DFT results

crystal	space group	system	method	remark	result
one Co atom on free-standing monolayer h-BN with a 21.8° tilt boundary of pentagons and heptagons, with B-B bonds	-	where it lands from below	r2SCAN+rVV10	-	Bader charge on the Co atom 0.21 e; Hirshfeld magnetic moment of Co 2.80 μB; net magnetic moment (spin) 3 μB; minimum Co–B distance 2.27 Å; minimum Co–N distance 2.30 Å
CdTe	F-43m	Co on Cd's site at the coherent twin boundary on (111), a rotation twin, charge 0	r2SCAN	-	Bader charge of Co at the site nearest the fault plane 0.64 e; d_NN(Co), site closest to fault plane 2.636 Å; Bader charge of Co far from the fault 0.64 e; Co nearest-neighbour distance far from the fault plane 2.634 Å; V_rel (far from the fault) -19.1 Å^3
clean (0001) surface of cobalt	-	surface Co atom (bonded to 9 Co, and to O of the adsorbate; 0.1 Å above the adsorbate-free surface's top heavy atom; one of 3 alike) beside adsorbed atomic O, coverage 1.19 × 10¹⁴ cm⁻²	r2SCAN on r2SCAN+rVV10 geometries	-	Bader atomic charge q(Co) in the electronic ground state 0.25 e; Bader charge of Co with the core hole (hole charge included) 0.10 e; ground-state spin moment localized on Co 1.87 μB; Co local magnetic moment (spin part, with core hole) 0.56 μB
tetragonal Ti2CN	I41/amd	point defect Co_N, ordered alloy	r2SCAN	-	Bader charge on Co -1.16 e; local magnetic moment on Co 0.0 μB; trace of the relaxation volume tensor 8.9 Å^3; minimum Co-Ti distance 2.25 Å
bare CoSi2(111), ending in a Si-Co-Si trilayer	-	surface Co atom (bonded to 7 Si, and to B of the adsorbate; 0.6 Å below the adsorbate-free surface's top heavy atom) beside intact adsorbed BCl3, coverage 0.91 per nm²	r2SCAN on r2SCAN+rVV10 geometries	at best metastable, as a reacted form is lower	Bader atomic charge q(Co) in the electronic ground state -1.14 e; Bader charge of Co with the core hole (hole charge included) -0.88 e
cubic copper (Cu)	Fm-3m	cobalt diffusing by the vacancy mechanism, substituting for Cu, as a complex with a vacant Cu site	r2SCAN	-	Q_Bader(Co), lowest-energy state 0.20 e; μ(Co) in the lowest-energy state 1.84 μB; ΔV_rel (ground state) -3.2 Å^3; shortest Co-Cu distance in the lowest-energy state 2.52 Å
one cobalt atom on an unsupported 1H-phase WS2 monolayer with one sulfur vacancy on the upper side	-	adatom binding site reached from the lower side	r2SCAN+rVV10	-	Bader charge on the Co atom 0.61 e; Hirshfeld magnetic moment of Co 1.58 μB; net magnetic moment (spin) 1 μB; minimum Co–S distance 2.13 Å; minimum Co–W distance 2.59 Å
cubic tantalum monocarbide (TaC)	Fm-3m	point defect Co_C	r2SCAN	-	Bader charge on Co -1.38 e; local magnetic moment on Co 0.0 μB; trace of the relaxation volume tensor 7.2 Å^3; minimum Co-Ta distance 2.34 Å
trigonal tungsten semicarbide (W2C)	P-31m	point defect Co_C, lowest-energy inequivalent site	r2SCAN	-	Bader charge on Co -0.69 e; local magnetic moment on Co 0.0 μB; trace of the relaxation volume tensor 8.5 Å^3; minimum Co-W distance 2.21 Å
interstitial Co atom in fluorinated silicate glass (SiOF) containing 7% F	-	charge state +1, averaged over the lowest-energy site in each cell	r2SCAN	the glass is a bond-switching model	Bader charge on the Co atom 0.82 e; net magnetic moment (spin) 2 μB
one Co interstitial in organosilicate glass (SiCOH) with one CH3 per Si	-	charge state +1, averaged over the lowest-energy site in each cell	r2SCAN	the glass is a bond-switching model	Bader charge on the Co atom 0.81 e; net magnetic moment (spin) 2 μB
interstitial Co in amorphous InGaZnO4	-	q = +2, mean over supercells	r2SCAN	a learned potential made the glass; an electronic state is unsure	Bader net charge q_B of Co at the top of the migration barrier 1.26 e; net spin moment at the migration saddle point 3 μB; distance from Co to its nearest atom at the transition state of migration 1.87 Å; transition-state strain energy of the glass matrix for migration 3.52 eV
an extra Co atom in amorphous CaMgSi2O6	-	charge +2, mean over cells	r2SCAN	a learned potential made the glass	Bader net charge q_B of Co at the top of the migration barrier 1.29 e; net spin moment at the migration saddle point 3 μB; distance from Co to its nearest atom at the transition state of migration 1.81 Å; transition-state strain energy of the glass matrix for migration 3.42 eV
tetragonal Ta4N5	I4/m	point defect Co_Ta	r2SCAN	-	Bader charge on Co 0.95 e; local magnetic moment on Co 2.00 μB; trace of the relaxation volume tensor -1.0 Å^3; minimum Co-N distance 2.06 Å
Co adatom on a free-standing 1T-PtSe2 monolayer with a nearest-neighbour Se divacancy across the layer, one vacancy in the top and one in the bottom face	-	at its adsorption site	r2SCAN+rVV10	-	Bader charge on the Co atom 0.59 e; Hirshfeld magnetic moment of Co 2.24 μB; net magnetic moment (spin) 3 μB; minimum Co–Pt distance 2.39 Å
bare Ru(0001)	-	Co atom (in C5H5Co; bonded to 5 C, and to 3 Ru of the surface) of the adsorbed product of the step Co(C5H5)(CO)* → Co(C5H5)* + CO* (earlier: CoCp(CO)2 dissociates at its bond to CO), coverage 0.99 per nm²	r2SCAN on r2SCAN+rVV10 geometries	not fully relaxed in its magnetic state; may be in another magnetic state; the product may have lower forms	Bader atomic charge q(Co) in the electronic ground state 0.29 e; Bader charge of Co with the core hole (hole charge included) 0.19 e; core-hole-induced increase in the adsorbate's Bader electron count (overestimates CT) 1.06
TiB2	P6/mmm	Co migration by the interstitial mechanism	r2SCAN	-	net Bader charge of the Co atom in the transition state -0.49 e; transition-state cobalt magnetic moment 0.0 μB; transition-state relaxation volume 15.7 Å^3; d_min(Co-B) at the TS 1.88 Å; d_min(Co-Ti) at the TS 1.92 Å
one cobalt atom on an unsupported 1H-MoTe2 monolayer with a pair of tellurium vacancies stacked directly above one another in the two faces	-	at its adsorption site	r2SCAN+rVV10	-	Bader charge on the Co atom 0.15 e; Hirshfeld magnetic moment of Co 2.04 μB; net magnetic moment (spin) 3 μB; minimum Co–Mo distance 2.52 Å
cubic ruthenium aluminide (RuAl)	Pm-3m	Co on Ru's site at the antiphase boundary on (112), R = 1/2[11-1], after in-plane sliding away from the ideal structure	r2SCAN	this method probably overstates the magnetism	Bader charge of Co at the site nearest the fault plane -0.51 e; d_NN(Co), site closest to fault plane 2.478 Å; Bader charge of Co far from the fault -1.20 e; Co nearest-neighbour distance far from the fault plane 2.558 Å; V_rel (far from the fault) -3.0 Å^3
hexagonal molybdenum monocarbide (MoC)	P-6m2	point defect Co_C	r2SCAN	-	Bader charge on Co -0.37 e; local magnetic moment on Co 0.0 μB; trace of the relaxation volume tensor 8.5 Å^3; minimum Co-Mo distance 2.21 Å; minimum Co-C distance 2.40 Å
interstitial Co in amorphous HfSiO4	-	q = +2, mean over supercells	r2SCAN	a learned potential made the glass	Bader net charge q_B of Co at the top of the migration barrier 1.39 e; net spin moment at the migration saddle point 3 μB; distance from Co to its nearest atom at the transition state of migration 1.91 Å; transition-state strain energy of the glass matrix for migration 2.43 eV
WN	Pm-3m	Co on N's site	r2SCAN	-	Bader charge on Co 0.43 e; local magnetic moment on Co 1.81 μB; trace of the relaxation volume tensor 4.1 Å^3; minimum Co-N distance 2.10 Å; minimum Co-W distance 2.68 Å
tetragonal tungsten disilicide (WSi2)	I4/mmm	point defect Co_W	r2SCAN	-	Bader charge on Co 0.02 e; local magnetic moment on Co 1.40 μB; trace of the relaxation volume tensor -2.6 Å^3; minimum Co-Si distance 2.59 Å; minimum Co-W distance 3.20 Å
hexagonal tantalum disilicide (TaSi2)	P6222	cobalt diffusing by the vacancy mechanism, substituting for Si, as a complex with a vacant Si site	r2SCAN	-	Q_Bader(Co), lowest-energy state -0.14 e; μ(Co) in the lowest-energy state 1.36 μB; ΔV_rel (ground state) -2.3 Å^3; shortest Co-Si distance in the lowest-energy state 2.47 Å; shortest Co-Ta distance in the lowest-energy state 2.52 Å